Simulation summary

| formula | symmetry | functional | result |
|---|---|---|---|
| Ba2GeTe5 | Cm | r2SCAN+rVV10 | elastic tensor component C44 8.7 GPa; elastic tensor component C55 1.9 GPa; elastic tensor component C66 13.0 GPa; elastic tensor component C15 4.0 GPa; elastic tensor component C25 0.9 GPa; elastic tensor component C35 -1.5 GPa |
| BaGeAs2O8 | C2/m | r²SCAN | elastic tensor component C46 -8.7 GPa |
| InCrCl6 | C2 | r2SCAN+U+rVV10 | elastic tensor component C11 55.5 GPa; elastic tensor component C12 19.7 GPa; elastic tensor component C13 5.8 GPa; elastic tensor component C22 56.7 GPa; elastic tensor component C23 5.2 GPa; elastic tensor component C33 25.2 GPa |
| Fe-Rh-Pt compound Fe5RhPt4 | Pmmm | r²SCAN | elastic tensor component C11 376 GPa; elastic tensor component C12 177 GPa; elastic tensor component C13 87.7 GPa; elastic tensor component C22 318 GPa; elastic tensor component C23 174 GPa; elastic tensor component C33 378 GPa |